Calculated properties

r2SCAN+rVV10 run on Gd₂O₅Ru (P2₁/c) finished: volume per atom = 11.9 Å^3/atom
the free ion's multiplets run on S₄Sm₃Y (Pm-3m) finished: effective magnetic moment of the free f ion at 300 K = 1.6 μ_B
r2SCAN+rVV10 run on OsTe₄Tm₅ (I4/m) (remark: 4f moments left out) finished: site magnetic moment (max.) = 0.05 μ_B, absolute value of the spin polarization at EF = 72 %
PBEsol+DMFT at 600 K with a fixed double counting run on Al₁₆Co₂Fe₂MgNb₃ (P4/mmm), double counting: fixed, bands: pbesol, kelvin: 600 finished: percentage of magnetic-ion-derived states at the poorer edge of the DMFT gap Eg, reported as 0 if Eg is zero or set by a wide band = 0.00 %
PBEsol+DMFT at 600 K run on FeLi₂O₃ (C2/m), double counting: following, bands: pbesol, kelvin: 600 finished: percentage of magnetic-ion-derived states at the poorer edge of the DMFT gap Eg, reported as 0 if Eg is zero or set by a wide band = 44 %
r2SCAN run on Mn₃NRh antiperovskite finished: modulus of elasticity in shear = 93 GPa, elastic modulus = 233 GPa
r2SCAN run on Na₇O₆V (P4₂/nnm) finished: volume per atom = 15.6 Å^3/atom
r2SCAN run on BC₂Ta₃ (Pmmn) finished: B0 = 315 GPa
r2SCAN+rVV10 run on Cr₂SnTe₅ (P2₁/m) finished: total magnetic moment per atom = 0.01 μB/atom
r2SCAN run on Ge₃LaSc₂ (P6₃/mmc) finished: theoretical density = 5.25 g/cm3, decomposition energy (negative if stable) = 166 meV per atom, cohesive energy = 4.69 eV atom⁻¹, D(EF) = 0.76 per eV per atom
r2SCAN run on C₇Hf₈N₄Ta₄ (P3m1) finished: heat of formation = -1.27 eV atom⁻¹
HSE06 run on BaBeC₂O₆ (I-42d) finished: Young's modulus E from the HSE06 hybrid functional = 76 GPa, modulus of elasticity in shear = 30 GPa, incompressibility = 59 GPa, minimum single-crystal shear modulus G_min = 13.7 GPa, relative contribution of the least compressible direction to the bulk compressibility = 6.1 %
r2SCAN+rVV10 run on Ti2SnO6 (Pbcn) finished: heat of formation = -2.89 eV atom⁻¹
HSE06 run on Al₂Cu₃Ga₃P₂Se₆ (I-43m) finished: calculated energy gap = 2.04 eV
r2SCAN run on La₃O₄ (Pnma) finished: total magnetic moment per atom = 0.00 μB/atom
HSE06 run on BC₂KO₆ (I-42d) finished: calculated energy gap = 7.18 eV
PBEsol run on Y2CdTi2S7 (C2/m) finished: total magnetic moment per atom = 0.00 μB/atom
r2SCAN+rVV10 run on CuSnOF7 (P-1) finished: theoretical density = 4.30 g/cm3, decomposition energy (negative if stable) = 27 meV per atom, cohesive energy = 3.66 eV atom⁻¹, D(EF) = 0.14 per eV per atom
r2SCAN+rVV10 run on LaThC (R-3m), no spin finished: heat of formation = -0.24 eV atom⁻¹
r2SCAN+rVV10 run on HoGaBr6 (P21/c) (remark: 4f levels left out) finished: calculated min. direct gap = 3.56 eV
r2SCAN+D4 run on BiSb (Pmma) finished: theoretical density = 8.18 g/cm3, decomposition energy (negative if stable) = 27 meV per atom, D(EF) = 0.09 per eV per atom [expt.: BiSb (R-3m): density 8.392 g/cm³ (284.15 K, specific gravity of Bi-Sb alloy)]
r2SCAN+U run on W3O8 (P2/c) finished: site magnetic moment (max.) = 0.89 μ_B, μ_0M_s = 0.00 T, energy of the lowest non-ferromagnetic order relative to the ferromagnetic state = -12.7 meV per magnetic atom
r2SCAN+U+rVV10 run on FeNb2O7 (Cmmm) finished: site magnetic moment (max.) = 3.02 μ_B, μ_0M_s = 0.00 T, energy of the lowest non-ferromagnetic order relative to the ferromagnetic state = -8 meV per magnetic atom
DFT (HSE06) run on CuAlCrO4 (C2/c), start: HSE06 finished: HSE06 band gap before the G0W0 quasiparticle correction = 2.51 eV
DD-r2SCANH with spin-orbit coupling run on zircon-type lutetium orthophosphate (I4₁/amd) finished: DD-r2SCANH minimum direct gap minus fundamental gap = 0.00 eV
r2SCAN run on ScBO₃ (scandium orthoborate) (Cmcm) finished: heat of formation = -3.24 eV atom⁻¹
r2SCAN run on MnFeGa2 (R-3m) finished: theoretical density = 7.52 g/cm3, decomposition energy (negative if stable) = 30 meV per atom, cohesive energy = 3.54 eV atom⁻¹, D(EF) = 0.40 per eV per atom
r2SCAN+rVV10 run on sulvanite-type copper tantalum selenide (P-43m) finished: theoretical density = 6.45 g/cm3, decomposition energy (negative if stable) = -67 meV per atom, cohesive energy = 4.51 eV atom⁻¹
r2SCAN+rVV10 run on Sc₃Se₅ (C2) finished: calculated min. direct gap = 0.63 eV
r2SCAN+U run on Ba₃Mo₂O₇ (I4/mmm) finished: B0 = 131 GPa
r2SCAN+U run on CaFeLaNiO₆ (Pc) finished: theoretical density = 5.82 g/cm3, decomposition energy (negative if stable) = -1 meV per atom, D(EF) = 0.04 per eV per atom
r2SCAN run on O₃ScSi (C2/c) finished: total magnetic moment per atom = 0.00 μB/atom